Simulation summary

We ran r2SCAN+rVV10 on FeOs2O8 (P-3, #147) and found that its net magnetic moment is 0.2 μB per atom. We ran r2SCAN on MnPd6In5 (Cmmm, #65) and found that its net magnetic moment is 0.4 μB per atom. When vanadium monoarsenide (Cmcm, #63) is calculated with r2SCAN, the net magnetic moment is 0.0 μB per atom. When Co2Rh3Ir3 (Immm, #71) is calculated with r2SCAN, the net magnetic moment is 0.6 μB per atom.